reaction Ru(EtCp)2(g) + 2 CH3OH(g) + 15 O2(g) → Ru(s) + 16 CO2(g) + 13 H2(g) by ωB97M-V with measured sublimation enthalpies (remark: this method missed its lab check) → reaction enthalpy at 298 K -60.50 eV
reaction Mo(CH2CHCH2)4(g) + 2 chd(g) → Mo(s) + 2 C6H6(g) + 4 CH3CHCH2(g), chd: 1,3-cyclohexadiene by CCSD(T) with measured sublimation enthalpies → reaction enthalpy at 298 K -2.98 eV